Compound; Symmetry; observed; Functional; Result
Cd2SiTe4; I-42m, no. 121; -; DFT-PBEsol; "modulus of rigidity (Hill average) 12.08 GPa; polycrystalline Young's modulus (Hill) 31.31 GPa; single-crystal elastic constant C11 40.85 GPa; single-crystal elastic constant C12 13.33 GPa; single-crystal elastic constant C13 22.26 GPa"
TeAsBr; P3m1; -; PET-MAD-S 1.6+D3(BJ) (machine-learned potential); "modulus of rigidity (Hill average) 15.61 GPa; polycrystalline Young's modulus (Hill) 38.44 GPa; single-crystal elastic constant C11 63.37 GPa; single-crystal elastic constant C12 16.47 GPa; single-crystal elastic constant C13 11.18 GPa; single-crystal elastic constant C33 28.05 GPa"
Co2Ge2TiZn; P-3m1, no. 164; -; MACE-MPA-0 (machine-learned potential); "modulus of rigidity (Hill average) 40.75 GPa; polycrystalline Young's modulus (Hill) 111.7 GPa; single-crystal elastic constant C11 269.9 GPa; single-crystal elastic constant C12 134.6 GPa; single-crystal elastic constant C13 125.0 GPa; single-crystal elastic constant C33 128.4 GPa"
N4TiW2Zr; P3m1, no. 156; -; PET-OMAD-S (machine-learned potential); "modulus of rigidity (Hill average) 144.2 GPa; polycrystalline Young's modulus (Hill) 371.0 GPa; single-crystal elastic constant C11 492.2 GPa; single-crystal elastic constant C12 194.6 GPa; single-crystal elastic constant C13 190.2 GPa; single-crystal elastic constant C33 475.9 GPa"
Mg3Zn3S2Te2Se2; Cm; -; PET-MAD-S 1.6 (machine-learned potential); "modulus of rigidity (Hill average) 21.62 GPa; polycrystalline Young's modulus (Hill) 56.76 GPa; max. Γ phonon freq. (computed cell) 362.0 1/cm; mixing enthalpy with respect to Cm Mg3Zn3S2Te4 and Cm Mg3Zn3S2Se4 26.46 meV/atom; Poisson's ratio from the Hill-averaged bulk and shear moduli 0.312; polycrystalline longitudinal elastic wave velocity vl 4.407 km/s"
wurtzite BeO; P63mc; shear modulus = 161.8 GPa (bromellite, ultrasonic), Young's modulus = 380 GPa (hexagonal), C11 = 470 GPa (bromellite, 298 K), C12 = 127 GPa (bromellite), C13 = 88.5 GPa (hexagonal), C33 = 492 GPa (bromellite); DFT-r2SCAN; "modulus of rigidity (Hill average) 164.4 GPa; polycrystalline Young's modulus (Hill) 395.3 GPa; single-crystal elastic constant C11 454.5 GPa; single-crystal elastic constant C12 122.5 GPa; single-crystal elastic constant C13 85.48 GPa; single-crystal elastic constant C33 494.0 GPa"
Ag2LiO6Sc3; C2/m, no. 12; -; MACE-MPA-0 (machine-learned potential); "modulus of rigidity (Hill average) 28.81 GPa; polycrystalline Young's modulus (Hill) 79.64 GPa; Poisson's ratio from the Hill-averaged bulk and shear moduli 0.382; polycrystalline longitudinal elastic wave velocity vl 5.803 km/s; aggregate shear-wave velocity VS 2.533 km/s; elastic Debye temperature θD 353.5 K"
Ga4AlN5; R3m; -; GFN1-xTB (tight binding); "modulus of rigidity (Hill average) 53.83 GPa; polycrystalline Young's modulus (Hill) 136.4 GPa; single-crystal elastic constant C11 178.9 GPa; single-crystal elastic constant C12 62.27 GPa; single-crystal elastic constant C13 51.60 GPa; single-crystal elastic constant C33 189.2 GPa"
AsNa2Rb; Fm-3m, no. 225; -; SevenNet-l3i5 (machine-learned potential); "modulus of rigidity (Hill average) 6.83 GPa; polycrystalline Young's modulus (Hill) 18.59 GPa; single-crystal elastic constant C11 35.03 GPa; single-crystal elastic constant C12 15.90 GPa; single-crystal elastic constant C44 5.44 GPa; Poisson's ratio from the Hill-averaged bulk and shear moduli 0.361"
Hg3Zn3Se2S2Te2; Cm; -; PET-OMat-S (machine-learned potential); "modulus of rigidity (Hill average) 18.22 GPa; polycrystalline Young's modulus (Hill) 48.25 GPa; max. Γ phonon freq. (computed cell) 273.7 1/cm; mixing enthalpy with respect to Cm Hg3Zn3Se4Te2 and Cm Hg3Zn3S4Te2 -5.941 meV/atom; Poisson's ratio from the Hill-averaged bulk and shear moduli 0.324; polycrystalline longitudinal elastic wave velocity vl 3.320 km/s"
SSe2Sn4Te; Cmmm, no. 65; -; DFT-PBEsol; "modulus of rigidity (Hill average) 29.55 GPa; polycrystalline Young's modulus (Hill) 75.05 GPa; Poisson's ratio from the Hill-averaged bulk and shear moduli 0.270; polycrystalline longitudinal elastic wave velocity vl 3.902 km/s; aggregate shear-wave velocity VS 2.191 km/s; elastic Debye temperature θD 242.8 K"
Sr2ZnSbBi; Pmmn; -; DFT-PBEsol; "modulus of rigidity (Hill average) 20.13 GPa; polycrystalline Young's modulus (Hill) 50.88 GPa; Poisson's ratio from the Hill-averaged bulk and shear moduli 0.264; polycrystalline longitudinal elastic wave velocity vl 3.239 km/s; aggregate shear-wave velocity VS 1.835 km/s; elastic Debye temperature θD 191.9 K"
InSnCrF6; P3; -; rVV10; "modulus of rigidity (Hill average) 11.98 GPa; polycrystalline Young's modulus (Hill) 30.55 GPa; single-crystal elastic constant C11 57.22 GPa; single-crystal elastic constant C12 33.63 GPa; single-crystal elastic constant C13 12.40 GPa; single-crystal elastic constant C33 18.42 GPa"
Cd2Hg2Te5Zn; Imm2, no. 44; -; Stillinger-Weber (force field); "modulus of rigidity (Hill average) 17.39 GPa; polycrystalline Young's modulus (Hill) 46.16 GPa; Poisson's ratio from the Hill-averaged bulk and shear moduli 0.327; polycrystalline longitudinal elastic wave velocity vl 3.163 km/s; aggregate shear-wave velocity VS 1.604 km/s; elastic Debye temperature θD 167.5 K"
Ca2Mg3Pd; R-3m; -; SevenNet-l3i5 (machine-learned potential); "modulus of rigidity (Hill average) 14.65 GPa; polycrystalline Young's modulus (Hill) 38.86 GPa; single-crystal elastic constant C11 55.16 GPa; single-crystal elastic constant C12 28.85 GPa; single-crystal elastic constant C13 26.37 GPa; single-crystal elastic constant C33 62.27 GPa"
Cd3S3TeZn; P3m1, no. 156; -; BEEF-vdW; "modulus of rigidity (Hill average) 14.54 GPa; polycrystalline Young's modulus (Hill) 39.42 GPa; single-crystal elastic constant C11 62.85 GPa; single-crystal elastic constant C12 35.98 GPa; single-crystal elastic constant C13 31.48 GPa; single-crystal elastic constant C33 87.80 GPa"